Computed values

When an O atom (bonded to C; 2.7 Å above the adsorbate-free surface's top heavy atom; one of 2 alike) of intact adsorbed W(CO)6 on bare monoclinic HfO2(-111) (coverage 0.76 per nm²) is calculated with HSE06 ΔSCF on r²SCAN+rVV10 geometries (remark: its lab check passed, but had no case like this), the O 1s binding energy (referenced to the vacuum level of the adsorbate-free surface, calibrated to one measured line) is 538.39 eV and the XPS chemical shift of O 1s from the substrate component is 2.91 eV.
When a surface O atom (bonded to Si, and to Sb of the adsorbate; 0.4 Å below the adsorbate-free surface's top heavy atom) beside the adsorbed product of the step O-Sb(NMe2)2* + H → O-Sb(NMe2)(NMeCH2)* + H2 (earlier: Sb(NMe2)3 binds at O-H and loses NMe2 as HNMe2) on α-cristobalite SiO2(101) with 4.9 single silanols per nm² (coverage 0.61 per nm²) is calculated with PBEsol ΔSCF on r²SCAN+rVV10 geometries (remark: its lab check passed, but had no case like this; the product may have lower forms; less sure, as electrons probably drifted into a level that the hole pulls down), the O 1s binding energy (referenced to the vacuum level of the adsorbate-free surface, calibrated to one measured line) is 536.87 eV and the XPS chemical shift of O 1s from the substrate component is -1.07 eV.
We ran PBEsol ΔSCF on r²SCAN+rVV10 geometries on a surface O atom (bonded to 5 Al; 2.2 Å below the adsorbate-free surface's top heavy atom) beside the adsorbed product of the step CCTBA → CO* + C11H10Co2O5* (CCTBA dissociates at its Co-C bond) on bare α-Al2O3(0001) (coverage 0.73 per nm²) (remark: its lab check passed, but had no case like this; the product may have lower forms) and found that its O 1s binding energy (referenced to the vacuum level of the adsorbate-free surface, calibrated to one measured line) is 535.75 eV and its XPS chemical shift of O 1s from the substrate component is 0.29 eV.
We ran HSE06 ΔSCF on r²SCAN+rVV10 geometries on a surface O atom (bonded to Zr, and to Hf of the adsorbate; 0.7 Å above the adsorbate-free surface's top heavy atom; one of 2 alike) beside the adsorbed product of the step O-H* + O-HfCl3* → (O)2HfCl2* + HCl (earlier: HfCl4 binds at O-H and loses Cl as HCl) on hydroxylated monoclinic ZrO2(-111) surface (4.5 bridging OH/nm²) (adsorbate coverage of 0.75 per nm²) (remark: its lab check passed, but had no case like this; the product may have lower forms) and found that its O 1s binding energy (referenced to the vacuum level of the adsorbate-free surface, calibrated to one measured line) is 533.19 eV and its XPS chemical shift of O 1s from the substrate component is -1.44 eV.
When a surface O atom (bonded to 2 Ti, and to Mo of the adsorbate; 0.1 Å above the adsorbate-free surface's top heavy atom) beside reacted MoO2Cl2 (split into ClMoO2 (on O and Ti) and Cl (on Ti)) on clean (110) face of TiO2 in the rutile structure (adsorbate coverage of 0.87 per nm²) is calculated with HSE06 ΔSCF on r²SCAN+rVV10 geometries (remark: its lab check passed, but had no case like this; other products may be lower), the O 1s binding energy (referenced to the vacuum level of the adsorbate-free surface, calibrated to one measured line) is 537.10 eV and the XPS chemical shift of O 1s from the substrate component is 0.96 eV.
When an O atom (in C3H7O; bonded to C, and to Zn of the surface; accepting 2 H bonds from O) of reacted iPrOH (split into C3H7O (on Zn) and H (on O)) on hydroxylated wurtzite ZnO(0001), with 5.6 bridging OH per nm² (coverage 0.92 per nm²) is calculated with PBEsol ΔSCF on r²SCAN+rVV10 geometries (remark: the slab has an unscreened polarization field; the slab's own field lowers the top's lines by roughly 0.2 eV against the substrate's; other products may be lower), the O 1s binding energy (referenced to the vacuum level of the adsorbate-free surface, calibrated to one measured line) is 534.09 eV and the XPS chemical shift of O 1s from the substrate component is 0.56 eV.